Computed values

Task: estimate the HISS result for an O vacancy near the interface of HfO2 on GaAs(110) (5.4 Å into the amorphous HfO2 from interface 1, the upper (110) face of GaAs against HfO2, at a site bonded to 3 Hf) (remark: one site in one model; not converged with the cell's size; a lower structure may be missing; the same calculation in HSE06 missed its lab check).
Answer: defect transition level (+2/0) above E_V of GaAs 1.25 eV

Q: What does r2SCAN give for interstitial H near the interface of Al2O3 on As-terminated GaAs(001) (1.0 Å into the GaAs from interface 2, the lower As-terminated (001) face of GaAs against Al2O3, bonded to 1 As at charge +1, bonded to 1 As at charge -1) (remark: one site in one model; a metastable level in HSE06; the same calculation in HSE06 missed its lab check)?
A: The defect transition level (+1/0) above E_V of GaAs is 0.74 eV and the defect transition level (0/-1) above E_V of GaAs is 0.41 eV.

Task: estimate the TASK result for an H interstitial near where pseudomorphic Al0.25Ga0.75As meets the (001) face of GaAs (0.1 Å from interface 1 toward the GaAs bulk, bonded to 1 As and 1 Ga when q = +1, to 1 Ga when q = -1) (remark: one site in one model; the same calculation in HSE06 missed its lab check).
Answer: defect transition level (+1/-1) above E_V of GaAs 0.77 eV